Computed values

formula & symmetry & theory & result \\
\hline
La4Ni3Au & Pmm2 & r2SCAN & mean Bader basin volume (La) 24.1 Å³; mean Bader basin volume (Ni) 22.2 Å³; mean Bader basin volume (Au) 29.5 Å³ \\
Ce2UN4 & Pbam & r2SCAN & mean Bader basin volume (Ce) 17.9 Å³; mean Bader basin volume (U) 15.6 Å³; mean Bader basin volume (N) 14.1 Å³ \\
Mg2Ga5 & I4/mmm & r2SCAN & mean Bader basin volume (Mg) 6.4 Å³; mean Bader basin volume (Ga) 23.4 Å³ \\
C18H16 & C2/c & r²SCAN+rVV10 & mean Bader basin volume (C) 10.2 Å³; mean Bader basin volume (H) 6.4 Å³ \\